Simulation summary

Rh_i in amorphous GeO2, lowest-energy site per supercell, averaged over supercells by PBEsol on r²SCAN geometries (remark: not checked against measurements; a learned potential made the glass) => transition level above valence band (+3/+2) 0.27 eV, transition level above valence band (0/-1) 2.74 eV
otherwise H-covered Si(111), band of the Si-Si stretch of SiH2 bonded to Cl and Si (mixed with the motion of the slab's own bonds; one mode per cell) at the reacting site after the step SiH2Cl2(g) → SiH2Cl* + Cl* (at two neighbouring top atoms (bare Si and bare Si)), 1.2 nm² cell by PBEsol (remark: not checked against measurements; the product may have lower forms; less sure, as it couples to atoms that were held) => infrared intensity (per cell, field normal to the surface) 0.4 km/mol
AlN (aluminium nitride), Al-site Ca complexed with Al-site Y (CaAl–YAl), charge +1, spin 1, about Cs symmetry, nucleus: Ca with 5 N at 2.19 to 2.69 Å, part of the defect, 2.21 Å from the atom with the most spin by HSE06 (remark: the sign means little, as η is near 1) => quadrupole coupling eQVzz/h of ⁴³Ca -3.96 MHz, field-gradient asymmetry η 0.97
the reactant complex of the gas-phase ligand exchange Ga(CH3)2F + Al(CH3)3 → Ga(CH3)3 + Al(CH3)2F, singlet by PW6B95-D3(BJ)//ωB97X-D3(BJ) (remark: not checked against measurements) => enthalpy at 298 K relative to the separated reactants -51.1 kJ/mol
a-In–Ga–Zn–O with cation ratio In:Ga:Zn = 5:1:3, O atom (bonded to 3 In; 3.23 Å from the defect) at an O vacancy with one H 2.4 Å away (charge -1; as H on metal; the missing O was bonded to 2 In, 1 Ga and 1 Zn; the metals nearest to the vacant site are In at 1.5 Å, In at 1.8 Å, Zn at 2.6 Å, Ga at 2.9 Å and Zn at 3.7 Å) by HSE06 on r²SCAN geometries (remark: such values missed their lab check; a learned potential made the glass; it may ionize in a larger cell; metals trap two of the electrons, and in HSE06 such forms are almost never as stable as charge +1) => quadrupole coupling C_Q of ¹⁷O 5.30 MHz
Rh(111) (clean), band of the symmetric Rh-N stretch of NH bonded to N and two Rh (mixed with the skeletal bend at NH bonded to N and two Rh; skeletal bend at Rh bonded to N and 9 Rh; one mode per cell) at the reacting site after the step N2H4 → NHNH2* + H* (N2H4 dissociates at a bond to H), computational cell 1.0 nm² in area by PBEsol (remark: not checked against measurements; the product may have lower forms) => infrared intensity (per cell, field normal to the surface) 0.2 km/mol
gaseous Ni(OH)(iPr-amd), name: (N,N'-diisopropylacetamidinato)(hydroxo)nickel by binary-encounter-Bethe (BEB) theory on G0W0 levels//ωB97X-D3(BJ) (remark: not checked against measurements) => peak total electron-impact ionization cross section 31.5 Å², electron energy at the peak of the ionization cross section 84 eV
amorphous indium zinc oxide with an atomic In:Zn ratio of 1:2, In atom (bonded to 5 O; 3.12 Å from the defect) at an O vacancy holding one H (charge -1; as H on metal; the missing O was bonded to 2 In and 2 Zn; nearest metals In at 1.9 Å, Zn at 2.1 Å, Zn at 2.1 Å, In at 2.2 Å and Zn at 3.5 Å) by HSE06 on r²SCAN geometries (remark: such values missed their lab check, which had only other elements; a learned potential made the glass; it may ionize in a larger cell; metals trap two of the electrons, and in HSE06 such forms are almost never as stable as charge +1) => quadrupole coupling C_Q of ¹¹⁵In 146 MHz
diffusion of the interstitial Cl along the Σ7 (21-30) twin boundary in WC-type TaN by PBEsol (remark: not checked against measurements; the defect's lowest form includes an antisite, and might come apart; some host atoms leave their sites in the lowest form) => segregation energy from the same defect in bulk TaN (negative if bound) -8.40 eV
thermal ALD of RuAl on Al/Ru-terminated RuAl(110) using Ru(acac)3 followed by Al(C2H5)3, doses: 10 Pa for 2 s then 100 Pa for 10 s, with 5 s purges, acac: acetylacetonate by a mean-field microkinetic model on optB88-vdW//rev-vdW-DF2 (worse than guessing on published processes) (remark: this model missed its lab check; the precursor already loosens a ligand as it lands; the model has no sink for the precursor's carbon, so any that stays limits growth; no growth of RuAl, with solid Al2O3 favoured; that may be false, as this functional puts deposition too far uphill; not yet steady) => net Al growth per cycle (400 °C) 0.017 atoms/nm², net Ru growth per cycle (400 °C) 0.00 atoms/nm²
AlF3* → AlF2* + F* on C-precovered, Al-terminated Al3Ta(110) (8.6 C/nm²), slab area 1.4 × 10⁻¹⁴ cm² per cell by RPBE//rev-vdW-DF2 (remark: the layer has a lower arrangement that the search missed; the surface itself rearranges; counts from the reactant's rearranged layer; the top may be too high, as its layer is in a higher form than the reactant's; may include a further rebuilding of the surface; any barrier to entering the layer is left out) => energy of the transition state relative to the gas-phase reactant -1.65 eV
V_O near the orthorhombic Hf0.5Zr0.5O2(100)/amorphous Al2O3 interface, distance to interface 1 = 4.2 Å, in a-Al2O3, Al coordination number 3 by r2SCAN (remark: one site in one model; shallow levels aren't counted; a lower structure may be missing) => stable charge with the Fermi level at the VBM of orthorhombic Hf0.5Zr0.5O2 2 e, stable charge with the Fermi level at the CBM of orthorhombic Hf0.5Zr0.5O2 0.00 e
amorphous Al2O3/amorphous InGa3Zn2O8 heterostructure, O atom (bonded to 1 H at 1.00 Å, 1 Al at 1.74 Å and 1 In at 2.13 Å; bonded to the added H; 2.1 Å into the amorphous InGa3Zn2O8 from the interface) at N on O's site with added H (charge +6; 1.6 Å into the amorphous InGa3Zn2O8 from the interface) in a stack by HSE06 (remark: one small model of the interface; includes a wider rearrangement of the stack; an unsure alignment) => intrinsic-atomic-orbital (IAO) charge of O (ground state) -0.81 e
a W vacancy near the interface of amorphous HfO2 on monolayer WS2, 3.1 Å into the monolayer WS2 from interface 2, at a site bonded to 6 S by r²SCAN+rVV10 (remark: one site in one model; includes a wider rearrangement of the stack; not converged with the cell's size; the same calculation in HSE06 missed its lab check) => transition level above valence band of monolayer WS2 (+3/+2) 0.17 eV
orthorhombic ZrSi2 (zirconium disilicide) [Cmcm], Si-site B (BSi), Si (4c), 1NN: Si, 2.60 Å by PBEsol (remark: not checked against measurements) => formation energy relative to that of B's most stable site (extreme Si-rich limit, where a native defect costs no energy) 1.57 eV
amorphous Si28B6P4O75 (BPSG, 3 B : 2 P : 14 Si), reaction Si-O + HCl → Si-Cl + H-O of one molecule with one Si-O bond, attack at the Si of one SiO4 unit, 1.6 Å bond taken as typical, leaving O shared by 2 Si with a bridging angle of 138° by rev-vdW-DF2 on r²SCAN+rVV10 geometries (remark: barely checked against measurements; the glass is a bond-switching model; probably about 0.2 eV too low, to judge by coupled cluster on molecules; the attacked bond doesn't fully break) => transition-state energy (relative to the free gas and the empty glass) 1.61 eV, activation barrier (from the molecule's lowest state beside the bond) 1.97 eV
cubic C (carbon) [Fd-3m], Ni substitutional (NiC), charge 0, spin 1, about C3v symmetry, nucleus: C with 4 C at 1.54 to 1.56 Å, 2.94 Å from the atom with the most spin, mean of 3 alike by r²SCAN on HSE06 geometries => net spin on the atom (in its Voronoi cell) 0.012 electrons
near-interfacial V_Ge center in a GeO2-on-Ge(001) stack, 7.9 Å into the Ge from interface 1, at a site bonded to 4 Ge by TASK (remark: one site in one model; not converged with the cell's size; the same calculation in HSE06 missed its lab check) => transition level above valence band of Ge (-1/-2) 0.19 eV, transition level above valence band of Ge (-2/-3) 0.64 eV
cleavage of SiH2Cl2* into SiH2Cl* + Cl* on a NiSi2(111) slab terminated by Si and pre-covered by 5.2 CH2CHCH2 per nm², slab area 1.15 × 10⁻¹⁴ cm² per cell by optB88-vdW//rev-vdW-DF2 (remark: not checked against measurements; the surface itself rearranges; the layer has a lower arrangement that the search missed; the search may have missed a lower arrangement of the layer) => reaction energy (each species adsorbed separately) -0.35 eV
a-In–Ga–Zn–O with cation ratio In:Ga:Zn = 4:1:1, Ga atom (bonded to 5 O; 3.62 Å from the defect) at an O vacancy holding one H (charge +1; as H on metal; the missing O was bonded to 3 In; nearest metals In at 2.1 Å, In at 2.3 Å, In at 2.5 Å, In at 3.1 Å and In at 3.2 Å) by r2SCAN (remark: not checked against measurements; a learned potential made the glass; without the cell's charged background, about 0.2 eV higher per unit of positive charge; with the core hole its sign may differ) => initial-state Ga 1s binding-energy shift (relative to its element's mean in the defect-free film) -0.32 eV, initial-state Ga 1s binding-energy shift (relative to the same atom without the defect) -0.04 eV
α-Al2O3 [R-3c], Ca on Al's site next to interstitial H, charge +2, spin 1, about C1 symmetry, nucleus: Al with 6 O at 1.80 to 2.12 Å, 5.85 Å from the atom with the most spin by DD-PBE0 on HSE06 geometries (remark: the isotropic part lacks core polarization) => isotropic ²⁷Al hyperfine coupling a -13.7 MHz, axial ²⁷Al hyperfine coupling b (A∥ = a + 2b) 0.34 MHz
a-InGaZnO4, reaction Zn-O + NH3 → Zn-NH2 + H-O of one molecule with one Zn-O bond, lowest identified by screening such bonds by r²SCAN+rVV10 (remark: barely checked against measurements; a learned potential made the glass; probably about 0.2 eV too low, to judge by coupled cluster on molecules; the search is unsure in glasses with a metal; the molecule may have easier ways to react; the attacked bond doesn't fully break; includes a lasting rearrangement of the glass; a higher saddle may lie on the way) => transition-state energy (relative to the free gas and the empty glass) -0.07 eV
cassiterite (tin(IV) oxide), O-site C (CO), total spin moment of 1 μB in the +5 charge state and 0 μB in the +4 charge state, with a metastable structure in the +5 charge state by DD-r²SCAN (remark: it has rearranged away from the named sites; one charge is never the lowest (negative U); the same atoms are lower as another defect; a lower electronic state was found; an unsure charge correction; such values missed their lab check) => emission width at 0 K (electron capture at charge +5) 0.41 eV
amorphous AlOF, ligand transfer F* + CCl4 → Cl* + CFCl3, which hands Cl to a top Al atom (originally bonded to 4 F and 2 O), 1.39 nm² cell by HSE06-D3(BJ)//r²SCAN+rVV10 (remark: r2SCAN+rVV10 missed its lab check on barriers; a higher saddle may lie on the way; includes a rearrangement after desorption; one site of one small amorphous model; the starting site has a lower form) => overall barrier (largest rise from any state to a later one, desorption included) 1.36 eV
manganese-doped ZnO, rocksalt phase, doping level 8.33% of cation sites, zero pressure, one Zn44Mn4O48 SQS by LDA (remark: the same calculation in r2SCAN+rVV10 missed its lab check; a structure has almost no gap, so the k-mesh may be too coarse) => energy relative to the wurtzite phase 202.6 meV per formula unit
near-interface Ge dangling-bond defect backed by one Ge and two Si at SiO2 on relaxed Si0.75Ge0.25(001), 1.4 Å into the Si0.75Ge0.25 from interface 1, total charge 0, reaction: Ge• + H2O → Ge-OH + H by HISS (remark: one path at one site in one model; the bonds that change differ from those named; the released atom ends up bonded, not free; more than one step, with one saddle converged; not checked against measurements) => energy of the transition state relative to the neutral dangling bond alone and H2O in the gas 2.18 eV
Mo(C6H6)2 adsorbate on tetragonal MoSi2(112) (Si termination) precovered with N(CH3)2 at 3.6 nm⁻², slab area 1.65 × 10⁻¹⁴ cm² per cell by rev-vdW-DF2 => net Bader charge on the adsorbate 0.16 e, work function change on adsorption -0.41 eV, highest harmonic wavenumber of the adsorbate 3096 cm-1
Cu [Fm-3m], ordered alloy with Zn on 1 of 16 Cu sites, neutral Cu15Zn cell of symmetry Im-3m, in tension along [110], other stresses relaxed by RPBE => true tensile stress (at 10% tensile strain) 3.85 GPa
wurtzite GaN [P63mc], Cu on Ga's site, neutral, 2 unpaired electrons, 1e20 defects/cm³, averaged over directions by r²SCAN + T-matrix and Boltzmann transport (remark: this method missed its lab check; leaves out scattering by the defect's spin or reorientation; rough, as its electronic state depends on the k-points) => lattice thermal conductivity at 300 K (free paths limited by boundaries to 20 nm) 17.3 W/(m K), lattice thermal conductivity at 300 K (free paths limited by boundaries to 100 nm) 38.9 W/(m K), lattice thermal conductivity at 300 K (free paths limited by boundaries to 1000 nm) 71.2 W/(m K)
reaction Ni(tmeda)Cl2* + SiH3* → Ni(tmeda)Cl* + SiH3Cl* on Ni/Si-terminated NiSi(010) (axes b < a < c), tmeda: tetramethylethylenediamine by harmonic transition-state theory on r²SCAN+rVV10//rev-vdW-DF2 (remark: the same calculation in rev-vdW-DF2 missed its lab check on barriers; the path may rise further; only an estimate, as no saddle converged) => log10 of the backward rate constant in s⁻¹ (300 °C, per site at unit coverages) 7.3
a-GeSe2, one triplet O2 molecule, at the bottleneck of one simulation cell, centered 2.06 Å from the nearest atom of the unperturbed glass, shortest guest–host contact O···Se 2.94 Å by r²SCAN+rVV10 (remark: not checked against measurements; a learned potential made the glass; the search can miss sites where the gas takes an electron or reacts) => barrier to permeation (highest point of the easiest path through the glass, relative to the free gas) 0.43 eV, barrier to diffusion (highest point of the easiest path through the glass, relative to the lowest site) 0.67 eV, zero-point correction to the barrier to permeation 0.03 eV
Mn_3 on ML 1T-SnS2, most stable structure found, including reactions with the surface by r²SCAN+rVV10 (remark: this method missed its lab check; it reacts with the surface, and a lower structure may well be missing) => binding energy per atom against isolated adatoms (positive if bound) 0.33 eV, binding energy per atom against free atoms (positive if bound) 3.62 eV